Relaxed structures from a DFT study of C on Al's site next to Mg on Al's site in Al2O3 (R-3c)

They can include metastable forms, forms that only their symmetry keeps from distorting, and reference structures, such as a clean host or a free molecule. Many lattices were held, and may come from another functional. Learned potentials proposed many of the starting structures, and made any amorphous part.

A supercell with the defect (74 Al, 1 C, 1 Mg and 114 O atoms, charge -1, net moment 1 μB), relaxed in HSE06:
190
Lattice="4.7596 10.9917 -4.3321 7.1393 -9.6178 -4.3321 -11.8989 -1.374 -4.3321" pbc="T T T"
Al -0.001 0 -11.067
Al -2.38 -4.122 -10.886
Al 0.008 -2.748 -10.625
Al -2.386 1.375 -10.587
Al 2.374 1.395 -10.59
O -3.174 -5.465 -9.882
O -0.817 -4.124 -9.89
O -3.148 -2.76 -9.884
O 1.669 -2.855 -9.759
O 6.208 -0.003 -9.759
O -3.094 5.385 -9.752
O -0.736 -1.287 -9.725
O 4.031 -1.266 -9.749
O -3.311 0.009 -9.743
O 1.449 -0.01 -9.745
O -0.746 1.242 -9.732
O 4.03 1.26 -9.744
O 1.636 2.81 -9.685
O -3.112 2.86 -9.746
O -0.927 4.098 -9.735
Al -4.687 -5.528 -8.977
Al -2.429 -1.442 -8.967
Al -0.057 -5.4 -8.948
Al 2.38 -1.377 -8.916
Al 7.143 -1.38 -8.907
Al -4.764 2.749 -8.904
Al 0.008 2.717 -8.888
Al 4.753 2.759 -8.9
Al -2.361 6.869 -8.914
Al 2.371 4.12 -8.459
Al -4.762 -8.235 -8.428
Al 2.376 -4.122 -8.432
Al -4.755 -0.001 -8.434
Al -0.017 -0.032 -8.425
Al 4.757 0.003 -8.431
Al 9.516 -0.017 -8.406
Al -2.377 4.109 -8.424
Al -4.755 8.234 -8.426
C -2.355 -4.074 -7.775
O -3.85 -9.616 -7.576
O -1.623 -8.456 -7.616
O -6.416 -8.354 -7.582
O -4.13 -6.716 -7.621
O 0.635 -6.701 -7.56
O 3.291 -5.496 -7.58
O -6.164 -5.432 -7.559
O 0.732 -4.222 -7.564
O 5.486 -4.237 -7.583
O -6.367 -2.635 -7.581
O 3.11 -2.64 -7.577
O 7.854 -2.624 -7.604
O -3.828 -1.383 -7.572
O 0.904 -1.402 -7.575
O 5.666 -1.371 -7.582
O 10.458 -1.369 -7.607
O -1.661 -0.196 -7.564
O -6.399 -0.11 -7.583
O 3.099 -0.118 -7.583
O 7.835 -0.076 -7.637
O 0.707 1.45 -7.559
O -4.031 1.478 -7.577
O 5.483 1.49 -7.586
O 10.243 1.483 -7.574
O -1.466 2.725 -7.58
O 3.304 2.749 -7.575
O -6.217 2.751 -7.571
O 8.06 2.752 -7.582
O -4.024 4.005 -7.579
O 0.72 3.991 -7.564
O 5.507 4.013 -7.567
O -6.361 5.619 -7.637
O -1.64 5.604 -7.595
O 3.106 5.609 -7.557
O -3.822 6.863 -7.591
O -6.404 8.142 -7.584
O -1.646 8.133 -7.59
O -4.033 9.693 -7.582
O -1.581 -5.181 -7.55
O -3.726 -4.16 -7.496
O -1.738 -2.837 -7.506
O 0.917 6.889 -7.547
Mg -2.382 -6.865 -6.793
Al -7.114 -6.854 -6.744
Al 2.354 -6.857 -6.738
Al 0.033 -2.771 -6.692
Al 4.768 -2.753 -6.738
Al -4.737 -2.72 -6.697
Al -7.143 1.375 -6.734
Al -2.384 1.36 -6.741
Al 2.374 1.376 -6.746
Al 7.134 1.375 -6.747
Al -4.755 5.497 -6.746
Al 0.004 5.487 -6.731
Al 4.76 5.49 -6.726
Al -2.39 9.623 -6.743
Al 4.754 -5.504 -6.264
Al -7.13 -1.372 -6.266
Al 2.392 -1.376 -6.26
Al 7.142 -1.369 -6.29
Al -9.53 2.744 -6.283
Al 0 2.743 -6.252
Al 4.756 2.748 -6.259
Al -4.765 2.757 -6.251
Al -2.377 6.869 -6.262
Al 2.376 -9.614 -6.248
Al -4.733 -5.554 -6.219
Al 0.02 -5.484 -6.19
Al -2.405 -1.349 -6.214
Al 2.381 6.866 -6.229
Al 7.146 6.866 -6.248
O 4.032 -9.719 -5.423
O 1.645 -8.121 -5.422
O 6.404 -8.142 -5.42
O 3.832 -6.872 -5.415
O -0.881 -6.836 -5.363
O 1.673 -5.593 -5.401
O 6.389 -5.627 -5.44
O -5.455 -4.008 -5.436
O -0.713 -4.006 -5.367
O 4.048 -4.01 -5.412
O -8.044 -2.753 -5.427
O -3.293 -2.716 -5.363
O 1.47 -2.747 -5.402
O 6.244 -2.745 -5.395
O -10.237 -1.488 -5.423
O -5.483 -1.478 -5.407
O -0.734 -1.5 -5.427
O 4.045 -1.489 -5.414
O -7.858 0.105 -5.442
O -3.127 0.124 -5.404
O 1.653 0.098 -5.413
O 6.404 0.122 -5.427
O -10.45 1.356 -5.425
O -5.691 1.392 -5.401
O -0.931 1.36 -5.419
O 3.838 1.367 -5.418
O -3.112 2.635 -5.416
O 1.657 2.622 -5.421
O 6.407 2.639 -5.413
O -7.893 2.655 -5.384
O -5.484 4.239 -5.407
O -0.739 4.228 -5.423
O 4.036 4.227 -5.415
O -3.296 5.493 -5.419
O 1.451 5.491 -5.419
O 6.225 5.491 -5.418
O -0.737 6.755 -5.422
O 4.039 6.756 -5.421
O 1.654 8.365 -5.42
O 6.419 8.363 -5.426
O 3.844 9.626 -5.423
O -3.148 -5.576 -5.324
Al 4.76 -8.247 -4.573
Al 2.407 -4.11 -4.556
Al -9.505 -0.004 -4.57
Al -4.78 0.015 -4.555
Al 0.001 -0.005 -4.573
Al 4.771 0.004 -4.581
Al -2.376 4.122 -4.578
Al 2.382 4.125 -4.572
Al 4.753 8.243 -4.574
Al -2.388 -4.126 -4.519
Al 2.389 -6.865 -4.084
Al 0.004 -2.757 -4.06
Al -4.75 -2.738 -4.063
Al 4.796 -2.742 -4.092
Al -7.161 1.391 -4.092
Al -2.39 1.378 -4.089
Al 2.384 1.369 -4.097
Al 0.016 5.501 -4.078
Al 4.745 5.506 -4.073
O 3.129 -2.856 -3.251
O 0.732 -1.266 -3.252
O -6.218 0.01 -3.251
O -1.462 -0.004 -3.26
O 3.316 -0.011 -3.26
O 0.727 1.249 -3.256
O -4.05 1.281 -3.251
O 3.114 2.844 -3.25
O -1.662 2.852 -3.258
O 0.906 4.074 -3.304
O 3.103 5.366 -3.27
O 3.133 -5.375 -3.249
O 0.939 -4.124 -3.238
O -1.646 -2.854 -3.232
O -4.032 -1.245 -3.238
Al -2.379 -1.368 -2.39
Al 2.39 -1.376 -2.407
Al -0.004 2.743 -2.413
Al 0.007 0.001 -1.923
